Computed values

Crystal & Space group & Case & Method & Remark & Defect formation energy [eV] \\
\hline
rhombohedral Y$_8$CP$_3$Se$_3$ & R$\bar{3}$m, no. 166 & neutral He$_{i}$ defect, supercell size: 30 atoms, reference: pure elements & SCAN+rVV10 & doubtful: it includes the strain energy of another functional's geometry & 0.82 \\
Y3In4 & R-3 & neutral B interstitial, 28-atom cell, Y-rich & DFT (PBEsol) & - & 1.33 \\
trigonal Ta$_2$WN$_3$ & P3, no. 143 & neutral V$_{N}$ defect, supercell size: 36 atoms, reference: pure elements & vdW-DF3-opt1 & doubtful: it includes the strain energy of another functional's geometry & 1.88 \\
orthorhombic HPN$_2$ & P2$_1$2$_1$2$_1$, no. 19 & neutral V$_{N}$ defect (2-fold site), supercell size: 32 atoms, reference: pure elements & BLYP & doubtful: it includes the strain energy of another functional's geometry & 2.52 \\
rhombohedral MgFeSn$_2$O$_6$ & R3, no. 146 & neutral Sn$_{Fe}$ defect, supercell size: 40 atoms, reference: pure elements & DFT (PBEsol) & - & 0.52 \\
NbTi5Si6 & Immm & neutral Si vacancy (site 1 of 3), 24-atom cell, from the pure elements & DFT (PBEsol) & - & 2.14 \\
tetragonal NaLiBa$_2$H$_6$ & P4/mmm, no. 123 & neutral Ba$_{Li}$ defect, supercell size: 40 atoms, reference: pure elements & HSE06 hybrid DFT & doubtful: it includes the strain energy of another functional's geometry & 3.38 \\
rhombohedral ordered In$_{0.6}$Ga$_{0.4}$N & R3m, no. 160 & neutral N$_{i}$ defect, supercell size: 30 atoms, reference: pure elements & DFT (PBEsol) & - & 2.94 \\
monoclinic In$_2$BiSbTe$_4$ & P2/m, no. 10 & neutral V$_{In}$ defect (site 2 of 2), supercell size: 32 atoms, reference: pure elements & DFT (PBEsol) & doubtful & 0.26 \\
trigonal IrAgCu$_2$Al$_4$ & P3m1, no. 156 & neutral Al$_{Ir}$ defect, supercell size: 32 atoms, reference: pure elements & r2SCAN+SOC & - & 3.30 \\
tetragonal Sc$_5$SbTe$_4$ & I4/m, no. 87 & neutral V$_{Te}$ defect, supercell size: 30 atoms, reference: pure elements & DFT (PBEsol) & - & 2.98 \\
tetragonal Sr$_4$SnP & P4/mmm, no. 123 & neutral Sn$_{P}$ defect, supercell size: 24 atoms, reference: pure elements & DFT (PBEsol) & - & 1.04 \\
tetragonal La$_2$AgAu$_3$Sn$_4$ & P$\bar{4}$m2, no. 115 & neutral Ag$_{Sn}$ defect (site 2 of 3), supercell size: 30 atoms, reference: pure elements & DFT (PBEsol) & - & 0.36 \\
monoclinic ScHf$_2$Mn$_9$ & C2/m, no. 12 & neutral Mn$_{Hf}$ defect, supercell size: 36 atoms, reference: pure elements & DFT (PBEsol) & doubtful: it relaxed to a cell whose proportions differ from the given one's by over 8% & 1.17 \\
tetragonal Ba$_2$SrMgO & P4/mmm, no. 123 & neutral V$_{O}$ defect, supercell size: 30 atoms, reference: pure elements & MACE-MPA-0 (machine-learned potential) & - & 5.49 \\
monoclinic Cd$_2$Sn$_3$ZnO$_6$ & Cm, no. 8 & neutral Cd$_{Sn}$ defect (site 3 of 3), supercell size: 24 atoms, reference: pure elements & rVV10 & doubtful: it relaxed to a cell whose proportions differ from the given one's by over 8% & 1.91 \\
monoclinic Ba$_4$In$_2$O & P2$_1$/m, no. 11 & neutral In$_{Ba}$ defect (site 1 of 3), supercell size: 28 atoms, reference: pure elements & DFT (PBEsol) & - & 1.33 \\
trigonal K$_2$Pb$_2$AsSb & P3m1, no. 156 & neutral Sb$_{Pb}$ defect (next to 3 Sb), supercell size: 24 atoms, reference: pure elements & MACE-MPA-0 (machine-learned potential) & - & 0.09 \\
orthorhombic ordered In$_{0.875}$Al$_{0.125}$P & Fmm2, no. 42 & neutral Li$_{i}$ defect, supercell size: 32 atoms, reference: pure elements & mBEEF & doubtful: it includes the strain energy of another functional's geometry & 0.29 \\
Cd3ZnSTe3 & Amm2 & neutral Te vacancy (next to 4 Cd), 32-atom cell, from the pure elements & DFT (PBEsol) & - & 1.48 \\
orthorhombic Ca$_3$Cu$_2$O$_5$ & Immm, no. 71 & neutral O$_{i}$ defect, supercell size: 50 atoms, reference: pure elements & DFT (PBEsol) & - & 0.46 \\
tetragonal YAu$_2$Si$_2$ & I4/mmm, no. 139 & neutral Au$_{i}$ defect, supercell size: 25 atoms, reference: pure elements & SOGGA & doubtful: it includes the strain energy of another functional's geometry & 1.92 \\
monoclinic WMo$_5$C$_3$ & Cm, no. 8 & neutral V$_{W}$ defect, supercell size: 36 atoms, reference: pure elements & DFT (PBEsol) & - & 2.60 \\
monoclinic Sc$_2$GaAlN$_4$ & Pm, no. 6 & neutral Al$_{Sc}$ defect (site 1 of 2), supercell size: 32 atoms, reference: pure elements & DFT-LDA & doubtful: it includes the strain energy of another functional's geometry & 0.88 \\
YLuF6 & Fm-3m & neutral Y interstitial, 32-atom cell, from the pure elements & DFT (PBEsol) & - & 3.00 \\
As2Se3 & C2/m & neutral Se vacancy (site 2 of 3), 30-atom cell, As-rich & PET-OMat-S+D3(BJ) (machine-learned potential) & doubtful: the cell's symmetry or starting geometry may have kept it from a lower structure & 1.23 \\
monoclinic ordered InAs$_{0.2}$Sb$_{0.8}$ & C2/m, no. 12 & neutral V$_{Sb}$ defect (site 1 of 2), supercell size: 30 atoms, reference: pure elements & PET-OMat-S (machine-learned potential) & - & 0.10 \\
rhombohedral CsNaTlBi & R3m, no. 160 & neutral Tl$_{i}$ defect, supercell size: 32 atoms, reference: pure elements & PET-OMat-S (machine-learned potential) & - & 0.39 \\
tetragonal ScZn$_2$Ge & P4/mmm, no. 123 & neutral Sc$_{Ge}$ defect, supercell size: 32 atoms, reference: pure elements & r2SCAN meta-GGA & - & 1.71 \\
rhombohedral ordered Ga$_{0.5}$Al$_{0.5}$Sb & R3m, no. 160 & neutral Cu$_{i}$ defect, supercell size: 32 atoms, reference: pure elements & DFT-LDA & - & 1.50 \\
orthorhombic AgCrTiS$_4$ & I2$_1$2$_1$2$_1$, no. 24 & neutral Ag$_{Cr}$ defect, supercell size: 28 atoms, reference: pure elements & PET-OMat-S (machine-learned potential) & - & 2.53 \\
LiSr2AgO4 & P4/mmm & neutral Ag-on-Li antisite, 32-atom cell, from the pure elements & PET-OMat-S+D3(BJ) (machine-learned potential) & - & 3.29 \\